With DFT-PBEsol, we obtain for a neutral K-on-Tl antisite in KTlS in P21/m (36-atom cell, from the pure elements) a ΔE_f of -0.90 eV. With DFT (LDA), we obtain for Mg4SeSTe2 in I-4 a conduction-band effective mass of 0.19 m0. Calculations on FeSc2Ge2 in Immm with r²SCAN+rVV10 yield an electronic DOS in a window of about ±0.4 eV centered on the Fermi energy of 0.688 states/eV per atom, an electron spin polarization in an energy window around E_F of -23.47 % and a maximum site-projected spin moment of 2.565 μ_B. With optPBE-vdW, we obtain for a Ga dopant on a Zn site (site 2 of 2) in Cs2Zn3S4 in Ibam (1/12 substitution) a total magnetic moment per cell of 0.999 μ_B and a maximum site-projected spin moment of 0.267 μ_B. With r²SCAN+D3(BJ)-ATM, we obtain for a neutral Se vacancy (site 3 of 7) in Hf4SSe7 in Pm (24-atom cell) (remark: doubtful: the moment doesn't fit the electron count, so bands are partly filled on this k-mesh) a total magnetic moment per cell of 1.685 μ_B and a maximum site-projected spin moment of 0.208 μ_B. Calculations on P substituting for S in Cd3SSeTe in P63mc (1 in 6) with DFT-PBEsol yield an energy of substitution of 1.79 eV. Calculations on the (11-20) surface of SrHOCl in P63mc (6.2 Å film) with DFT-PBEsol yield a surface energy σ of 0.48 J m⁻². Calculations on a (100)-oriented GeSiC2 surface in Ama2 (5.3 Å slab) with DFT-HSE06 (remark: doubtful: it includes the strain energy of another functional's geometry) yield a surface energy σ of 0.38 J m⁻². Calculations on Ru2CoAl3 in P-3m1 with SOGGA yield an electronic DOS in a window of about ±0.2 eV centered on the Fermi energy of 0.747 states/eV per atom. Calculations on a (110)-oriented Sr2CaMg3 surface in P4/mmm (11.5 Å slab) with DFT-r2SCAN yield an electronic DOS in a window of about ±0.2 eV centered on the Fermi energy of 0.916 states/eV per atom. Calculations on a (110)-oriented Na2AgCl3 surface in I4/mmm (11.1 Å slab) with DFT-HSE06 yield a theoretical E_g (direct) of 4.301 eV. With DFT-PBEsol, we obtain for LaYCd6 in P4/mmm a compression modulus of 65 GPa. Calculations on the (110) surface of TiNiCuAl in F-43m (10.4 Å film) with r²SCAN+rVV10 yield a work function φ of 4.40 eV. Calculations on a (0001) slab of V2Ru (slab thickness ca. 13 Å, Miller indices {111} in the underlying cubic lattice, Cr substitution at the outermost V positions) with DFT-r2SCAN yield an electronic DOS in a window of about ±0.2 eV centered on the Fermi energy of 0.778 states/eV per atom. With DFT-PBEsol, we obtain for ZrCo2P2 in P-3m1 (remark: without LO-TO splitting) a highest Γ-point phonon frequency of 418 cm-1. With r²SCAN+SOC, we obtain for Sr substituting for La in La2IrIn8 in Cmmm (1 in 6) (remark: doubtful: it includes the strain energy of another functional's geometry) an energy of substitution of 0.88 eV. With DFT-r2SCAN, we obtain for YPd5Si in P4/mmm an a-axis lattice constant of 4.011 Å and a cell parameter along the c axis of 7.096 Å. Calculations on a (100)-oriented TiSiSb surface in P4/nmm (10.8 Å slab) with r²SCAN+D3(BJ)-ATM yield a surface energy σ of 1.68 J m⁻². With DFT-HSE06, we obtain for a neutral Pd-on-Mg antisite in Mg3Y3PdGa2 in P31m (27-atom cell) an electronic DOS in a window of about ±0.4 eV centered on the Fermi energy of 0.634 states/eV per atom. Calculations on a (001)-oriented AuSn2 surface in C2/c (8.6 Å slab) with HISS (remark: doubtful: it includes the strain energy of another functional's geometry) yield a surface energy σ of 0.61 J m⁻². With rVV10, we obtain for a neutral Ga vacancy (site 2 of 5) in Ga5Al3As6Sb2 in Pm (32-atom cell, from the pure elements) (remark: doubtful: it includes the strain energy of another functional's geometry) a ΔE_f of 1.94 eV. With DFT-r2SCAN, we obtain for a (110)-oriented Sc5FeZn4 surface in P4/mmm (6.8 Å slab) (remark: doubtful) a surface energy σ of 1.39 J m⁻². With DFT-r2SCAN, we obtain for the (001) surface of MnCoGe in Pnma (3.5 Å film) an electronic DOS in a window of about ±0.2 eV centered on the Fermi energy of 0.488 states/eV per atom, an electron spin polarization in an energy window around E_F of -8.28 % and a maximum site-projected spin moment of 3.925 μ_B. Calculations on Cs2MgH4 in I4/mmm with r²SCAN+rVV10 yield a theoretical maximum gap around the Fermi energy of 3.525 eV and a theoretical HOMO-LUMO gap of 3.525 eV. Calculations on a (11-20)-oriented HfNbCSn surface in P-3m1 (4.9 Å slab) with DFT-HSE06 (remark: doubtful: it includes the strain energy of another functional's geometry) yield a surface energy σ of 2.18 J m⁻². With DFT-r2SCAN, we obtain for a (100)-oriented PtCuAl4 surface in C2/m (13.4 Å slab) an electronic DOS in a window of about ±0.2 eV centered on the Fermi energy of 0.373 states/eV per atom. Calculations on potassium hexafluoroosmate(V) in R-3 with DFT-PBEsol yield a magnetic moment per atom of 0.38 μ_B/atom. Calculations on a (10-10)-oriented SrAl surface in P63/mmc (7.7 Å slab) with DFT-HSE06 yield a work function φ of 2.75 eV. With EV93, we obtain for a free-standing 2D crystal of RhTeBr in P21/m (thickness of 4 layers) an ionization energy of 5.37 eV. With MACE-MPA-0 (machine-learned potential), we obtain for Bi2AsSe in R-3m (remark: doubtful: it relaxed to a cell whose proportions differ from the given one's by over 8%) a compression modulus of 58 GPa. Calculations on S substituting for Br (site 2 of 2) in Cs5HBr4 in Fmmm (1 in 12) with vdW-DF (remark: doubtful: the moment doesn't fit the electron count, so bands are partly filled on this k-mesh) yield a total magnetic moment per cell of 0.770 μ_B and a maximum site-projected spin moment of 0.635 μ_B. Calculations on the (11-20) surface of CsMnVCl6 in P312 (12.6 Å film) with DFT-r2SCAN yield a maximum site-projected spin moment of 4.551 μ_B.